crystal  case  theory  remark  result
RuAl(110) bonded to polar orthorhombic hafnia-structured HfO2(100)  -  r²SCAN+rVV10  this method failed a lab check: a work of adhesion's change between two substrates  ideal work of separation (W_sep) 1.70 J/m^2; metal–substrate work of adhesion Wa (not exceeding 2σ_metal) 1.70 J/m^2; wetting angle θ 112 degrees
InxGa1−xP (x = 0.9375)/In0.9375Al0.0625As0.125P0.875 heterojunction, (001) orientation, at the in-plane lattice constant of In0.5Al0.5As  -  HSE06 + spin-orbit coupling  -  conduction band discontinuity ΔEc (positive if higher in In0.9375Al0.0625As0.125P0.875) 0.026 eV; valence band discontinuity ΔEv (positive if higher in In0.9375Ga0.0625P) -0.042 eV; theoretical energy gap of In0.9375Ga0.0625P 1.381 eV; theoretical energy gap of In0.9375Al0.0625As0.125P0.875 1.366 eV
TiO2(100) [P42/mnm]/cubic SnTe(100) junction  -  r²SCAN+rVV10  -  separation work 0.46 J/m^2; shortest film–substrate distance 2.43 angstrom; interface dipole (ID) 0.80 eV
monoclinic HgCdO2(100)/cubic GeTe(100) heterostructure  -  r²SCAN+rVV10 with HSE06 band edges  -  valence band discontinuity ΔEv (positive if higher in HgCdO2) -2.12 eV; conduction band discontinuity ΔEc (positive if higher in HgCdO2) -0.56 eV
orthorhombic BiInO3(110)/orthorhombic Sr2In2O5(100) heterostructure  -  r²SCAN+rVV10 with HSE06 band edges  -  valence band discontinuity ΔEv (positive if higher in BiInO3) -0.56 eV
ZnO(10-10) contacted by Nb3Rh  -  r²SCAN with HSE06 band edges  this method failed its lab check  n-type Schottky barrier -0.03 eV; p-type Schottky barrier 2.53 eV
InxGa1−xP (x = 0.25)/GaAs1−xPx (x = 0.6875) heterojunction, (110) orientation, at the in-plane lattice constant of GaAs  -  HSE06 + spin-orbit coupling  -  conduction band discontinuity ΔEc (positive if higher in GaAs0.3125P0.6875) -0.013 eV; valence band discontinuity ΔEv (positive if higher in In0.25Ga0.75P) -0.194 eV; theoretical energy gap of In0.25Ga0.75P 1.899 eV; theoretical energy gap of GaAs0.3125P0.6875 1.692 eV
largely disordered AlBa on an amorphous ZrO2 substrate, interfacial oxygen 4.5 nm⁻²  -  r²SCAN  a learned potential made the glass  vacuum work function of the electrode cleaved from the insulator 2.625 eV
In(101) bonded to YAlO3(001)  -  r²SCAN+rVV10 with HSE06 band edges  -  n-type Schottky barrier 3.07 eV
Li as an interstitial at the interface of Ge on Si(111)  1.95×10¹⁴ per cm²  r²SCAN  -  relative energy of an interstitial in bulk silicon (main interface site as zero) -0.05 eV; E_rel of the interface interstitial vs. the main interface site 0.00 eV; relative energy of an interstitial in bulk germanium (main interface site as zero) 0.10 eV
4H-SiC with an amorphous Be0.6La0.4O1.2 overlayer  -  r²SCAN with hybrid band edges  a learned potential made the glass; this method failed a lab check: barrier for electrons  electron injection barrier 1.025 eV
InAs0.5P0.25Sb0.25/Al0.6875Ga0.3125As0.1875Sb0.8125 heterojunction, (001) orientation, at the in-plane lattice constant of InAs  -  HSE06 + spin-orbit coupling  -  conduction band discontinuity ΔEc (positive if higher in Al0.6875Ga0.3125As0.1875Sb0.8125) 1.180 eV; valence band discontinuity ΔEv (positive if higher in InAs0.5P0.25Sb0.25) -0.023 eV; theoretical energy gap of InAs0.5P0.25Sb0.25 0.223 eV; theoretical energy gap of Al0.6875Ga0.3125As0.1875Sb0.8125 1.379 eV